BiTaO4 in I41/a by r2SCAN shifted to the HSE06 gap + SOC => real part of the refractive index at 589 nm with the electric field perpendicular to c 2.44, refractive index along the c axis at 589 nm 2.34
Ba2MgFe2B2P4O18 in P-1 by r2SCAN+U shifted to the HSE06 gap => RI at 589 nm (29° from the c axis) 1.69, RI at 589 nm (vibration direction 50° from a) 1.70, refractive index n at 37° from [010] (λ = 589 nm) 1.71